Ag2HgSiTe4 (space group I-42m), (001) surface; r2SCAN+rVV10; ionization potential 4.9 eV
MgMo3S4 (space group P-1), (010) surface; r2SCAN+rVV10; ionization potential 4.9 eV
AlScMgO4 (space group P21/m), (001) surface; r2SCAN+rVV10; ionization potential 7.0 eV
Dion–Jacobson rubidium calcium niobate, (001) surface; DFT (r2SCAN); ionization potential 4.6 eV
ZnCuKTe2 (space group I-4m2), (001) surface; r2SCAN+rVV10; ionization potential 2.0 eV
Na2MnGeO4 (space group Pc), (010) surface; r2SCAN+U; ionization potential 4.7 eV
Ag2BaTe2 (space group Pnma), (210) surface; DFT (r2SCAN); ionization potential 4.7 eV
kappa-aluminum oxide, (120) surface; DFT (r2SCAN); ionization potential 6.9 eV
BaYCuTe3 (space group Cmcm), (130) surface; DFT (r2SCAN); ionization potential 4.2 eV
BaYCuS3 (space group Cmcm), (130) surface; DFT (r2SCAN); ionization potential 4.0 eV
InCuSiTe4 (space group I-4), (100) surface; DFT (r2SCAN); ionization potential 5.2 eV
Sr4Cu2O7 (space group P21/c), (100) surface; DFT (r2SCAN); ionization potential 3.5 eV
SnGa2MgAs4 (space group I-42m), (102) surface; r2SCAN+rVV10; ionization potential 5.2 eV
Ru2NaK3O8 (space group C2/c), (010) surface; DFT (r2SCAN); ionization potential 4.6 eV
CoSmSrO4 (space group I4mm), (110) surface, no spin; DFT (r2SCAN) (remark: 4f levels left out); ionization potential 4.8 eV
MoCs3F6 (space group Fm-3m), (111) surface; r2SCAN+U; ionization potential 3.0 eV
Zn2HgMgS4 (space group I-42m), (102) surface; r2SCAN+rVV10; ionization potential 6.3 eV
ilmenite-type MnSnO3 (space group R-3), (0001) surface; r2SCAN+U; ionization potential 5.0 eV
Li2SiOS2 (space group Cmc21), (100) surface; r2SCAN+rVV10; ionization potential 6.1 eV
Dy2TeSe2 (space group Immm), (011) surface; r2SCAN+rVV10 (remark: 4f levels left out); ionization potential 5.8 eV
SrBiO3 (space group P21/c), (100) surface; DFT (r2SCAN); ionization potential 4.0 eV
La2O2Te (lanthanum oxytelluride) (space group I4/mmm), (103) surface; DFT (r2SCAN); ionization potential 3.6 eV
CrSb2S4Br (space group C2/m), (001) surface; DFT (r2SCAN); ionization potential 6.4 eV
CdGa4O7 (space group C2/c), (31-1) surface; DFT (r2SCAN); ionization potential 6.6 eV
Al2Mg5Te8 (space group I-4m2), (100) surface; DFT (r2SCAN); ionization potential 5.6 eV
Sn2CdCaAs4 (space group I-4), (100) surface; r2SCAN+rVV10; ionization potential 4.9 eV
TaBiSr2O6 (space group C2/m), (111) surface; DFT (r2SCAN); ionization potential 5.8 eV
ordered Ge0.25Si0.75O2 (space group P3221), (10-10) surface; DFT (r2SCAN); ionization potential 8.1 eV
Ga2PbTe (space group I-42d), (110) surface; r2SCAN+rVV10; ionization potential 4.3 eV
MgBaTe2 (space group Pnma), (101) surface; r2SCAN+rVV10; ionization potential 4.8 eV
BaCu2SnS4 (copper barium tin sulfide) (space group P3121), (0001) surface; r2SCAN+rVV10; ionization potential 3.5 eV
BaZn2O3 (space group Pna21), (110) surface; DFT (r2SCAN); ionization potential 3.9 eV